DFT results

Ag4TeSe5 (I4/m), (110) surface, ending in AgSe over Se by r2SCAN -> azimuthally averaged tensile surface stress 0.4 N/m